Computed values

When an N atom (in C12H29N3Ta; bonded to 2 C and Ta, and to Hf of the surface) of the adsorbed product of the step O-H* + Ta(NtBu)(NEt2)3 → O-Ta(NtBu)(NEt2)2* + HNEt2 on hydroxylated monoclinic HfO2(-111) surface (2.3 terminal OH/nm², 2.3 bridging OH/nm²) (coverage 0.76 per nm²) is calculated with HSE06 ΔSCF on r2SCAN+rVV10 geometries (remark: its lab check passed, but had no case like this; the product may have lower forms), the N 1s binding energy (referenced to the vacuum level of the adsorbate-free surface, calibrated to one measured line) is 403.07 eV.